First-principles data

ordered In₀.₅Sc₀.₅N in No. 59 by LDA -> mean electronic relative permittivity 9.125, long-wavelength refractive index (mean over directions) 3.021
γ-Ge₃N₄ in No. 227 by PBE -> mean electronic relative permittivity 7.079
BeTe in F-43m by r2SCAN -> mean electronic relative permittivity 6.883, long-wavelength refractive index (mean over directions) 2.623, birefringence (extraordinary less ordinary index) 0.000 [measured: electronic permittivity = 7 (zinc blende, 298 K, infrared reflection), refractive index = 2.65 (at 589 nm)]
ordered KBr₀.₂₅Cl₀.₇₅ in No. 221 by LDA -> mean electronic relative permittivity 2.481, long-wavelength refractive index (mean over directions) 1.575, birefringence (extraordinary less ordinary index) 0.000